[hybrid DFT (HSE06)] Mn(C4H4N2)2(SeCN)2 [C2/m]: calculated minimum direct band gap = 2.51 eV
[DFT (r2SCAN)] tetragonal Ir2LaGe2 [I4/mmm, tetragonal]: dNN(Ir–Ge) = 2.47 Å, dNN(La–Ge) = 3.26 Å
[DFT (r2SCAN)] Sc2CuAg [Fm-3m]: DOS(EF) = 0.64 per eV per atom
[DFT (r2SCAN)] tetragonal IrRh2Ta [P4/mmm, tetragonal]: bulk elastic modulus = 308 GPa
[r2SCAN+rVV10] monoclinic La6Sb2PTe3 [C2/m, monoclinic]: centroid of the occupied Sb 5p PDOS (EF = 0) = -2.35 eV, P 3p electron count per atom (filled states) = 3.8, centroid of the occupied P 3p PDOS (EF = 0) = -2.69 eV, Te 5s electron count per atom (filled states) = 1.6, centroid of the occupied Te 5s PDOS (EF = 0) = -11.93 eV, Te 5p electron count per atom (filled states) = 4.4
[DFT (r2SCAN)] tetragonal ZnIr3Hf4 [I4/mmm, tetragonal]: ε″ (interband, 0.5 eV) = 56, ε″ (interband, 0.75 eV) = 41, ε″ (interband, 1 eV) = 28, ε″ (interband, 1.25 eV) = 21, ε″ (interband, 1.5 eV) = 29, ε″ (interband, 2 eV) = 17
[r2SCAN shifted to the HSE06 gap] CaZnSnO4 [Imma]: refractive index along the a axis at 589 nm = 1.87, refractive index along the b axis at 589 nm = 1.90, real part of the refractive index for E ∥ c at 589 nm = 1.89
[r2SCAN+U+rVV10 shifted to the HSE06 gap] trigonal MnHoCsCl6 [P312, trigonal] (remark: 4f levels left out): direct absorption onset at α = 1 μm⁻¹ = 5.75 eV, calculated excess of the optical onset over the energy gap = 0.25 eV, direct absorption onset at α = 10 μm⁻¹ = 6.70 eV, direct contribution to the absorption coefficient at 589 nm = 0.00 per μm, η_max of an ideal 0.5 μm thick solar cell (direct transitions only) = 0.0 %